First-principles data

crystal  space group  case  method  remark  result
MgHg₃SeTe₃  R3m, no. 160  biaxial ε∥ = -0.8%, (0001) plane  r²SCAN  -  mean atomic volume 33.2 Å³ per atom
AlGa₃S₄F₄  P3m1, no. 156  -  PET-MAD-S 1.6+D3(BJ) (machine-learned potential)  -  isotropic shear modulus μ (Hill approximation) 21.58 GPa; Young's modulus E in the Hill approximation 54.43 GPa; elastic stiffness c11 100.7 GPa; elastic stiffness c12 36.13 GPa; elastic stiffness c13 17.89 GPa; elastic stiffness c33 39.94 GPa
TaTiMo₁₀  P1̄, no. 2  -  HSE  -  computed electronic band gap 0.00 eV
HfS3  P21/m  -3% uniaxial strain along [010]  optB88-vdW  -  elastic strain energy 9.360 meV atom⁻¹; stress along the uniaxial loading direction (positive for tension) -4.938 GPa
K₂TeBr₄I₂  C2/m, no. 12  -  optB86b-vdW  doubtful: it includes the strain energy of another functional's geometry  E_form -1.24 eV atom⁻¹
MnNb2O6  C2/m  -  GGA-PBEsol  -  S-wave velocity of the polycrystalline material 2.921 km/s; Debye temperature from elastic constants 421.3 K
Cu₂HgGeTe₂SSe  Cm, no. 8  -  GGA-PBEsol  -  E_form -0.16 eV atom⁻¹
Mg3Cu3Ge  R-3m  -  GGA-PBEsol  -  electronic DOS in a window of about ±0.2 eV centered on the Fermi energy 0.332 states/eV per atom
W₂Nb  Cmmm, no. 65  -  PET-OMat-S (machine-learned potential)  -  E_form -0.04 eV atom⁻¹
Ta₃VC₂Si₂  Pm, no. 6  -  r²SCAN  -  resistivity ρ at 300 K 34.7 micro-ohm cm
PbCd₃SSe₃  Pmm2, no. 25  -  GGA-PBEsol  -  computed lowest direct bandgap 1.414 eV
BAl₃Sb₄  R3m, no. 160  at a pressure of 0.5 GPa  GGA-PBEsol  -  minimum optical phonon frequency ω_min at the Γ point (imaginary modes negative) 38.37 cm^-1